Calculations on Na2CaMgSb2 (Pmc21) with r2SCAN+rVV10 yield a net magnetization of 0.0 μ_B/atom. Calculations on Sc5Tl3 (P63/mcm) with GGA-PBEsol yield a volume per atom of 23 Å³ per atom. Calculations on Ca3Y6Cu5Si5 (P-6m2) with GGA-PBEsol yield a volume per atom of 23 Å³ per atom. Calculations on ThRhPd2 (P4/mmm) with GGA-PBEsol yield a minimum eigenvalue of the electron-phonon resistivity tensor ρe-ph at 300 K of 8.82 uOhm cm, an electrical resistivity anisotropy ratio (max/min) of 1.22, a phonon-limited electrical resistivity at 77 K from the Ziman formula of 1.85 uOhm cm, a phonon-limited temperature coefficient of resistivity α (300 K) of 0.35 % per K, a Drude transport lifetime τtr at T = 300 K of 20.4 fs and a plasma frequency (PBEsol) of 4.90 eV.